Calculated properties

r2SCAN predicts that substitutional lithium on the gallium site in hexagonal GaN (charge state -2) (remark: such values missed their lab check, which had only other elements) has an initial-state Ga 2p core-level binding-energy shift relative to the perfect crystal, averaged over 9 atoms 3.1 Å from the defect center of -0.95 eV and an initial-state Ga 2p core-level binding-energy shift relative to the perfect crystal, averaged over 3 atoms 3.2 Å from the defect center of -0.95 eV.
r2SCAN gives substitutional oxygen on the arsenic site in cubic GaAs (charge state +1) (remark: such values missed their lab check, which had only other elements; one k-point can split like atoms by about 0.3 eV) an initial-state Ga 2p core-level binding-energy shift relative to the perfect crystal, averaged over 3 atoms 2.0 Å from the defect center of 0.80 eV, a Ga 2p binding energy shift relative to defect-free bulk in the initial-state approximation (single atom 3.4 Å from the defect centre) of 0.90 eV and an initial-state Ga 2p core-level binding-energy shift relative to the perfect crystal, averaged over 2 atoms 4.3 Å from the defect center of 0.09 eV.
r2SCAN gives the lithium interstitial in β-Ga2O3 (space group C2/m) (charge state +1) (remark: such values missed their lab check, which had only other elements) a Ga 2p binding energy shift relative to defect-free bulk in the initial-state approximation (single atom 2.3 Å from the defect centre) of 0.69 eV, a Ga 2p binding energy shift relative to defect-free bulk in the initial-state approximation (single atom 2.4 Å from the defect centre) of 0.62 eV, an initial-state Ga 2p core-level binding-energy shift relative to the perfect crystal, averaged over 2 atoms 2.6 Å from the defect center of 0.49 eV and an initial-state Ga 2p core-level binding-energy shift relative to the perfect crystal, averaged over 2 atoms 3.1 Å from the defect center of 0.37 eV.
r2SCAN gives a gallium vacancy complexed with the hydrogen interstitial in monoclinic Ga1 In1 O4 Zn1 (space group P2/m) (net charge -2, row-wise ordering of Ga and Zn atoms) (remark: such values missed their lab check, which had only other elements) a Ga 2p binding energy shift relative to defect-free bulk in the initial-state approximation (single atom 2.9 Å from the defect centre) of -0.62 eV, an initial-state Zn 2p core-level binding-energy shift relative to the perfect crystal, averaged over 2 atoms 2.9 Å from the defect center of -0.37 eV, a Zn 2p binding energy shift relative to defect-free bulk in the initial-state approximation (single atom 3.2 Å from the defect centre) of -1.03 eV, a Zn 2p binding energy shift relative to defect-free bulk in the initial-state approximation (single atom 3.3 Å from the defect centre) of -1.05 eV, an In 3d binding energy shift relative to defect-free bulk in the initial-state approximation (single atom 3.4 Å from the defect centre) of -0.69 eV and an initial-state Zn 2p core-level binding-energy shift relative to the perfect crystal, averaged over 2 atoms 3.7 Å from the defect center of -0.86 eV.
r2SCAN predicts that a vacancy of In next to interstitial H in CuAu-I ordered InGaAs2 (space group P-4m2) (In and Ga in alternate (001) planes (the real alloy is mostly random), charge -2) (remark: such values missed their lab check, which had only other elements; one k-point can split like atoms by about 0.3 eV) has an initial-state Ga 2p core-level binding-energy shift relative to the perfect crystal, averaged over 2 atoms 4.6 Å from the defect center of -0.56 eV.